Calculated properties

Formula, Space group, Case, Functional, Remark, Result
V on Nb's site in amorphous Ni60Nb40, -, mean over sites, r2SCAN, not checked against measurements; a learned potential made the glass; only 2 sites gave a value, "formation energy of the substitutional atom, bulk V and Nb references 0.24 eV"
zinc-blende GeSi, #216, "Pd incorporated on the Si sublattice (Pd(Si)), an ordered alloy, charge -1, spin 1/2, about C1 symmetry, nucleus: Si with 4 Ge at 2.40 to 2.41 Å, 3.79 Å from the atom with the most spin", r2SCAN on HSE06 geometries, not the lowest state that a search found; the ground state is unsure; sensitive to the k-mesh, Voronoi spin population of the atom 0.045 electrons
tetragonal O3PbTi, -, "N incorporated on the O sublattice (N(O)), on the 2c site with 2 Ti neighbours at a mean 1.97 Å, in the growth that favours it most, with chemical potentials relative to the elements of -1.03 eV for N and -2.69 eV for O", r2SCAN with HSE06 band edges, not checked against measurements, E_form at the VBM (q = +4) 1.66 eV
"free-standing GeO2(001) (α-PbO2-type parent phase, Pbcn, No. 60, thickness of 6 cation layers)", -, "indexed on a 4.3 × 5.3 × 4.8 Å cell, 2×1 cell, with 2 H2O taken up on each face per 46 Å² cell", r2SCAN on r2SCAN+rVV10 geometries, not checked against measurements, formation energy from bulk rutile (P42/mnm) and free H2O molecules at 0 K 214.8 meV per cation; ΔE_bulk of the parent crystal vs. rutile (P42/mnm) 108.8 meV per cation